| Crystal | Space group | System | Method | Remark | Result |
|---|---|---|---|---|---|
| FeRh2Ga3 | P4/mmm | on the lattice of FeRh2Al3 | optB86b-vdW | - | density of electronic states g(E) within roughly 0.2 eV on either side of the Fermi level 0.416 states/eV per atom |
| WAs | I4_1md, No. 109 | - | WC | - | density of electronic states g(E) within roughly 0.2 eV on either side of the Fermi level 0.647 states/eV per atom; Fermi velocity averaged over the Fermi surface 4.003 10⁵ m/s |
| LiS | Fm-3m, No. 225 | - | hybrid DFT (HSE06) | - | density of electronic states g(E) within roughly 0.2 eV on either side of the Fermi level 0.700 states/eV per atom; Fermi velocity averaged over the Fermi surface 6.084 10⁵ m/s |
| Rb2WClI2Br3 | Fmm2, No. 42 | - | r2SCAN+SOC | - | density of electronic states g(E) within roughly 0.2 eV on either side of the Fermi level 0.945 states/eV per atom |
| La3BiSe2 | P-3m1, No. 164 | +0.5% (0001) biaxial strain | DFT (r2SCAN) | - | density of electronic states g(E) within roughly 0.2 eV on either side of the Fermi level 0.487 states/eV per atom; elastic strain energy 0.444 meV per atom; half-trace of the in-plane stress tensor (compression negative) 0.454 GPa |
| TiS2 | R-3m | - | DFT (LDA) | - | density of electronic states g(E) within roughly 0.2 eV on either side of the Fermi level 0.159 states/eV per atom; Fermi velocity averaged over the Fermi surface 2.808 10⁵ m/s |
| Ta3MoN2 | P3m1, No. 156 | -3% (0001) biaxial strain | optB88-vdW | - | density of electronic states g(E) within roughly 0.2 eV on either side of the Fermi level 0.510 states/eV per atom |
| IrNi7 | Fm-3m | +3% uniaxial strain along [001], other dimensions held | DFT-PBEsol | - | density of electronic states g(E) within roughly 0.2 eV on either side of the Fermi level 1.831 states/eV per atom; electron spin polarization in an energy window around EF -51.22 %; largest local magnetic moment (spin contribution) 0.794 μ_B; elastic strain energy 9.246 meV per atom; stress along the uniaxial loading direction (positive for tension) 9.056 GPa |
| MgPtGa | I4mm | - | DFT (LDA) | - | density of electronic states g(E) within roughly 0.2 eV on either side of the Fermi level 0.265 states/eV per atom; Fermi velocity averaged over the Fermi surface 8.604 10⁵ m/s |
| Fe3Cu4 | R3, No. 146 | biaxially strained by +4.5% in the (10-10) plane, cell otherwise fixed | HSE12 | doubtful: the cells may be in different spin or electronic states, so their differences needn't come from the stated change | density of electronic states g(E) within roughly 0.2 eV on either side of the Fermi level 0.274 states/eV per atom; electron spin polarization in an energy window around EF -22.53 %; largest local magnetic moment (spin contribution) 3.355 μ_B |
| PbTe | Pm-3m, No. 221 | - | BEEF-vdW | - | density of electronic states g(E) within roughly 0.2 eV on either side of the Fermi level 0.601 states/eV per atom; Fermi velocity averaged over the Fermi surface 5.414 10⁵ m/s |
| NbV4Rh5 | P4/mmm, No. 123 | -1.2% [100] uniaxial strain | DFT-PBEsol | - | density of electronic states g(E) within roughly 0.2 eV on either side of the Fermi level 1.051 states/eV per atom; elastic strain energy 2.336 meV per atom; stress along the uniaxial loading direction (positive for tension) -4.538 GPa |